Computed values

When Mo (single atom) / free-standing pristine 1L 1H-MoTe₂ is calculated with rev-vdW-DF2 on r2SCAN+rVV10 geometries (remark: not checked against measurements; assumes that the spin changes freely), the barrier to pass through the sheet from its deepest site is 4.09 eV.
We ran RPBE on r2SCAN+rVV10 geometries on one Mg atom on free-standing nanoporous graphene with a F-terminated one-ring pore (6 C atoms removed, 6 rim atoms each bonded to one F) (remark: not checked against measurements; a lower state that displaces an atom of the sheet isn't counted) and found that its barrier to pass through the sheet from its deepest site is 0.99 eV.
We ran r2SCAN+rVV10 on single Ta atom on freestanding pristine monolayer GaS (remark: not checked against measurements; a lower state that displaces an atom of the sheet isn't counted) and found that its barrier to pass through the sheet from its deepest site is 1.41 eV.
We ran r2SCAN+rVV10 on single Zn atom on Se-deficient freestanding monolayer GaSe, one Se atom removed from the top surface (remark: not checked against measurements; a lower state that displaces an atom of the sheet isn't counted) and found that its barrier to pass through the sheet from its deepest site is 2.20 eV.